Calculated properties

Formula, Space group, Functional, Average volume per atom [Å3/atom]
orthorhombic CaCdTl4, Cmmm, PBEsol, 26.7
cubic Rb2NaAlCl6, Fm-3m, r²SCAN+rVV10, 25.1
monoclinic Rb2MoO3F2, Pm, r2SCAN, 19.8
rhombohedral Li4Ir2PdPt2, R-3m, r²SCAN+rVV10, 13.5